Computed values

r2SCAN run on Sr2GaGe (strontium gallium germanide) (P2_1/m) (remark: metallic, and in good metals electrons carry most of the heat) finished: bulk/shear modulus ratio = 1.33, longitudinal sound velocity vL = 4.17 km/s, shear sound velocity = 2.56 km/s, average acoustic velocity = 2.82 km/s, θ_Debye = 271 K, minimal lattice thermal conductivity (k_min) = 0.54 W m⁻¹ K⁻¹
r2SCAN run on Ta2Co3Ir3 intermetallic (Pmmm) (remark: metallic, and in good metals electrons carry most of the heat) finished: bulk/shear modulus ratio = 1.90, longitudinal sound velocity vL = 5.12 km/s, shear sound velocity = 2.85 km/s, average acoustic velocity = 3.17 km/s, θ_Debye = 396 K, minimal lattice thermal conductivity (k_min) = 1.1 W m⁻¹ K⁻¹